{"compound": "Ba6BrI3P2", "space_group": "C2/m, monoclinic", "method": "r²SCAN+rVV10", "elastic modulus c46 [GPa]": 12.1}
{"compound": "Ga4La2PdRh3", "space_group": "P-4m2, tetragonal", "method": "r²SCAN", "Pd 4d electron count per atom (filled states)": 9.2, "normalized first moment of the occupied Pd 4d projected density of states about EF [eV]": -3.71, "Ga 4s electron count per atom (filled states)": 1.1, "normalized first moment of the occupied Ga 4s projected density of states about EF [eV]": -6.82, "Ga 4p electron count per atom (filled states)": 2.0, "normalized first moment of the occupied Ga 4p projected density of states about EF [eV]": -2.94}
{"compound": "Ge6HfV6", "space_group": "P6/mmm, hexagonal", "method": "r²SCAN", "electronic density of states at the Fermi level N(EF) [per eV per atom]": 0.41}
{"compound": "NbRu4V5", "space_group": "P4/mmm, tetragonal", "method": "r²SCAN", "resistivity–mean free path product along the worst axis [×10⁻¹⁶ Ω m²]": 55.5}
{"compound": "Cl3I3KTa", "space_group": "R3m, rhombohedral", "method": "r²SCAN+rVV10", "average electron effective mass [m₀]": 1.40}
{"compound": "YbMgTl2", "space_group": "Fm-3m", "method": "r²SCAN", "enthalpy of formation [eV/atom]": -0.35}
{"compound": "Gd2Co7-type Co7La2", "method": "r²SCAN", "enthalpy of formation [eV/atom]": 0.06}
{"compound": "HgCd(CO3)2", "space_group": "C2/c", "method": "r²SCAN", "E(VB) − E(VB−1) [eV]": 0.00}
{"compound": "Au3BaSr3", "space_group": "Cmcm, orthorhombic", "method": "r²SCAN", "electric field gradient (EFG) Vzz at barium nuclei [×10²¹ V/m²]": -6.65, "asymmetry parameter η of the Ba EFG tensor": 0.62, "unsigned quadrupole coupling constant (QCC) of Ba [MHz]": 37.9, "highest Ba NQR frequency [MHz]": 20.1}
{"compound": "Au3MnTe4", "space_group": "P-43m, cubic", "method": "r²SCAN+rVV10", "remark": "metallic, and in good metals electrons carry most of the heat", "B/G": 2.64, "longitudinal acoustic velocity [km/s]": 2.50, "transverse sound velocity [km/s]": 1.25, "average sound velocity [km/s]": 1.41, "Debye temperature (ΘD) [K]": 140, "minimum lattice thermal conductivity [W/(m K)]": 0.31}
{"compound": "Au6Ca5Sr", "space_group": "Cmmm, orthorhombic", "method": "r²SCAN", "elastic modulus c11 [GPa]": 82.8, "elastic modulus c12 [GPa]": 35.9, "elastic modulus c13 [GPa]": 40.8, "elastic modulus c22 [GPa]": 83.0, "elastic modulus c23 [GPa]": 39.9, "elastic modulus c33 [GPa]": 80.2}
{"compound": "Al2Sb2Sr", "space_group": "R-3m, rhombohedral", "method": "r²SCAN+rVV10", "elastic modulus c11 [GPa]": 99.1, "elastic modulus c12 [GPa]": 25.1, "elastic modulus c13 [GPa]": 29.2, "elastic modulus c33 [GPa]": 77.6, "elastic modulus c44 [GPa]": 32.0, "elastic modulus c14 [GPa]": 14.4}
{"compound": "AuRb3Se2", "space_group": "R-3c, rhombohedral", "method": "r²SCAN+rVV10", "enthalpy of formation [eV/atom]": -1.08}
{"compound": "BaRh2GaGe", "space_group": "I4mm", "method": "r²SCAN", "average QTAIM charge of Ba [e]": 1.29, "average QTAIM charge of Rh [e]": -0.65, "average QTAIM charge of Ga [e]": 0.09, "average QTAIM charge of Ge [e]": -0.09}
{"compound": "Cu3Ni3Pt2", "space_group": "Pmmm, orthorhombic", "method": "r²SCAN", "mean Bader basin volume V_Bader of Ni [Å^3]": 10.6, "mean Bader basin volume V_Bader of Pt [Å^3]": 17.2, "mean Bader basin volume V_Bader of Cu [Å^3]": 10.4}
{"compound": "PtB (platinum monoboride)", "space_group": "I4/mmm, tetragonal", "method": "r²SCAN", "remark": "metallic, and in good metals electrons carry most of the heat", "electronic thermal conductivity from the Wiedemann–Franz law at 300 K [W/(m K)]": 84, "B/G": 2.64, "longitudinal acoustic velocity [km/s]": 4.93, "transverse sound velocity [km/s]": 2.47, "average sound velocity [km/s]": 2.77, "Debye temperature (ΘD) [K]": 345, "minimum lattice thermal conductivity [W/(m K)]": 0.96}
{"compound": "HfTiV4", "space_group": "F-43m", "method": "r²SCAN", "net magnetization [Bohr magnetons per atom]": 0.00}
{"compound": "Be3N2 (beryllium nitride)", "space_group": "P63/mmc, hexagonal", "method": "r²SCAN shifted to the HSE06 gap", "long-wavelength refractive index": 2.06, "ε_inf": 4.25, "real part of the complex refractive index at 589 nm": 2.09, "optical birefringence (λ → ∞)": 0.153, "birefringence at 589 nm": 0.168, "constringence": 52}
{"compound": "Mg8PtSi2", "space_group": "C2/m, monoclinic", "method": "r²SCAN", "lightness (L*)": 83, "colour parameter a*": 0.00, "CIE 1976 b* coordinate": -5, "CIELAB chroma C*": 5}
{"compound": "Ti2IrGa", "space_group": "Cmmm", "method": "r²SCAN", "electric field gradient (EFG) Vzz at titanium nuclei [×10²¹ V/m²]": 3.11, "asymmetry parameter η of the Ti EFG tensor": 0.68, "unsigned quadrupole coupling constant (QCC) of Ti [MHz]": 18.6, "highest Ti NQR frequency [MHz]": 3.79, "electric field gradient (EFG) Vzz at gallium nuclei [×10²¹ V/m²]": -6.74, "asymmetry parameter η of the Ga EFG tensor": 0.82}
{"compound": "Ca3Ir2Ga4", "space_group": "C2/m", "system": "193Ir Mössbauer spectrum", "method": "r²SCAN", "iridium isomer shift referenced to metallic iridium [mm/s]": 0.44}
{"compound": "Ru2ScSn", "space_group": "Fm-3m, cubic", "method": "r²SCAN", "closest Ru–Sn contact distance [Å]": 2.76, "closest Sc–Ru contact distance [Å]": 2.76}
{"compound": "V3MoRu2", "space_group": "Cmmm", "method": "r²SCAN", "electronic density of states at the Fermi level N(EF) [per eV per atom]": 0.78}
{"compound": "AlCo2Y", "space_group": "Pmma, orthorhombic", "method": "r²SCAN", "yttrium site moment [Bohr magnetons]": -0.05}